Task: estimate the DFT (PBEsol) result for the (101) surface of Nb2Pd (I4/mcm) (4.0 Å film).
Answer: calculated VBM–CBM gap 0.00 eV

Task: estimate the DFT (PBEsol) result for the Ga₃NPAs(010) surface (Imm2) (film 5.5 angstroms in thickness).
Answer: calculated VBM–CBM gap 0.00 eV

Task: estimate the HISS result for the (101) surface of Y5CuGa4 (P4/mmm) (10.2 Å film).
Answer: calculated VBM–CBM gap 0.00 eV

Task: estimate the HSE06 hybrid DFT result for Fe₅Co₃Pd₂ (P4/mmm).
Answer: calculated VBM–CBM gap 0.00 eV